First-principles data

DFT (r2SCAN) run on scandium zirconium nitride (ScZrN2) in R-3m, no. 166, spin-orbit: if heavy finished: ρ_el-ph (T = 300 K, lowest-resistivity direction) = 13.16 μΩ-cm, electrical resistivity anisotropy ratio (max/min) = 1.07, ρ_ph(77 K) from Ziman's formula (r2SCAN, with any SOC correction) = 0.74 μΩ-cm, r2SCAN phonon-limited temperature coefficient of resistivity α at 300 K with any correction for spin-orbit coupling = 0.475 % per K, τ_Drude (300 K, r2SCAN, SOC-corrected where applicable) = 8.5 fs, plasma frequency (r2SCAN, with any SOC correction) = 6.55 eV
DFT (PBEsol) run on titanium cobalt beryllium boride (Ti3Co3BeB2) in P-62m, no. 189, (0001) surface plane, spin-paired calculation finished: surface energy γ = 3.38 J/m²